compound & space group & functional & remark & result \\
\hline
Ag5PdTe6 & C2/m & r2SCAN+rVV10 & - & states at the Fermi level 0.49 per eV per atom \\
LaPO & Cmcm & r²SCAN & - & field gradient Vzz (La) 6.88 ×10²¹ V/m²; field gradient's asymmetry (La) 0.33; quadrupole coupling size (La) 34.3 MHz; highest NQR line (La) 7.26 MHz; field gradient Vzz (P) 9.71 ×10²¹ V/m²; field gradient's asymmetry (P) 0.23 \\
LaCoRhAs2 & P4/nmm & r²SCAN & - & absorption of a small sphere in water (400 to 700 nm) 15 μm²/μm³; absorption of a small sphere in water (700 to 1350 nm) 5.3 μm²/μm³ \\
Ca3Rh6Sn5 & Pmmn & r²SCAN & - & nearest neighbours (Rh–Sn) 2.59 Å; nearest neighbours (Ca–Rh) 3.12 Å \\
Ba3Ag2Sn7 & Cmmm & r²SCAN & - & reflectance (450 nm) 53 %; reflectance (550 nm) 57 %; reflectance (633 nm) 60 %; reflectance (650 nm) 61 % \\
YNi3B & Imma & r²SCAN & - & field gradient Vzz (Y) 1.05 ×10²¹ V/m²; field gradient's asymmetry (Y) 0.61; field gradient Vzz (B) -0.83 ×10²¹ V/m²; field gradient's asymmetry (B) 0.37; quadrupole coupling size (B) 0.812 MHz; highest NQR line (B) 0.415 MHz \\
Y4AuSeS2 & P2/m & r²SCAN & - & mean Bader charge (Y) 1.76 e; mean Bader charge (Au) -2.11 e; mean Bader charge (Se) -1.59 e; mean Bader charge (S) -1.67 e \\
ThBC & P4122 & r²SCAN & - & volume 15.2 Å³ per atom \\
V4OF11 & P1 & r2SCAN+U & - & elastic constant (C24) 14.5 GPa; elastic constant (C25) -0.8 GPa; elastic constant (C26) -4.4 GPa; elastic constant (C34) 16.2 GPa; elastic constant (C35) 4.6 GPa; elastic constant (C36) -0.9 GPa \\
Pd12Al3Bi & P4/mmm & r²SCAN & - & permittivity at 633 nm (ε1) -5.8; permittivity at 633 nm (ε2) 30 \\
Sr4Cu3Si & Pmm2 & r²SCAN & - & magnetic moment 0.04 μB per atom \\
Li4CoPdO6 & C2 & HSE & - & calculated band gap 2.72 eV \\
Gd6Mg23C & Fm-3m & r²SCAN & - & magnetic moment 0.00 μB per atom \\
BaAu2 & I41/amd & r²SCAN & - & mean Bader basin volume (Ba) 27.2 Å³; mean Bader basin volume (Au) 30.0 Å³ \\
SrMg2Sn2 & P4/nmm & r²SCAN & - & mean Bader charge (Sr) 1.41 e; mean Bader charge (Mg) 1.46 e; mean Bader charge (Sn) -2.16 e \\
NaScGe2O6 pyroxene & - & r²SCAN & - & energy above hull 0.0 meV/atom; cohesive energy 5.42 eV/atom; density 4.13 g/cm³ \\
BaCaV2O7 & Pnma & r²SCAN & - & bulk modulus 55 GPa \\
creedite (Ca3Al2(SO4)(OH)2F8·2H2O) & - & r²SCAN & - & hole mass (at 6° from c) 28 m_e \\
Cu3Au8Al2 & Cmmm & r²SCAN & - & mean interband ε2 from 800 to 2500 nm 35 \\
NiPu2HfS5 & Cmc21 & r²SCAN & - & states at the Fermi level 0.088 per eV per atom \\
C12H14N4O4 & P-1 & r2SCAN+SOC & - & valence spin splitting 0.00 meV; valence spin splitting coefficient α 0.00 eV Å; conduction spin splitting 0.00 meV; conduction spin splitting coefficient α 0.00 eV Å \\
CoGeTe & Pbca & r²SCAN & - & gap slope with pressure -3.2 meV/GPa; calculated gap slope with log volume 0.36 eV; calculated least direct gap slope with log volume 0.05 eV; hydrostatic bulk modulus 111 GPa \\
Pt3In2 & P63/mmc & r²SCAN & - & states at the Fermi level per eV per atom of its element (Pt 5d) 0.12; states at the Fermi level per eV per atom of its element (In 5s) 0.041; states at the Fermi level per eV per atom of its element (In 5p) 0.092 \\
BaSrZnAs2 & Cmc21 & r2SCAN+rVV10 & - & calculated least direct gap slope with log volume -2.48 eV; hydrostatic bulk modulus 43.8 GPa \\
BaTi2TeO8 & C2/m & r2SCAN+SOC & - & valence spin splitting 0.00 meV; valence spin splitting coefficient α 0.00 eV Å; conduction spin splitting 0.00 meV; conduction spin splitting coefficient α 0.00 eV Å \\
C2H14N2O16P4Sc2 & P2/c & r2SCAN+rVV10 & - & hole mass (at 8° from [101]) 5.5 m_e; hole mass (along b) 7.8 m_e; hole mass (at 4° from [10−1]) 43 m_e \\
CsEuFeO3 & Cmcm & HSE & - & calculated band gap 0.00 eV \\
CoNi & I41/amd & r²SCAN & - & reflectance (450 nm) 65 %; reflectance (550 nm) 64 %; reflectance (633 nm) 64 %; reflectance (650 nm) 65 % \\
Co3PtAl4 & P4/mmm & r²SCAN & - & unscreened plasma energy of free electrons 4.48 eV; lowest plasmon 20.03 eV; sunlight absorbed by an opaque piece 46 %; daylight through a 10 nm film 34 %; mean interband ε2 from 800 to 2500 nm 23 \\
Ti2Rh9Cu & P4/mmm & r²SCAN & - & volume 13.7 Å³ per atom \\
K3Cu2MgF9 & P4/mmm & r²SCAN & - & elastic constant (C11) 138 GPa; elastic constant (C12) 58.2 GPa; elastic constant (C13) 58.6 GPa; elastic constant (C33) 136 GPa; elastic constant (C44) 40.5 GPa; elastic constant (C66) 41.5 GPa \\
La6CN3F2 & C2/m & r²SCAN & metallic, and in good metals electrons carry most of the heat & bulk over shear modulus 1.89; longitudinal sound speed 5.01 km/s; transverse sound speed 2.79 km/s; mean sound speed 3.11 km/s; Debye temperature 348 K; minimum lattice thermal conductivity 0.84 W/(m K) \\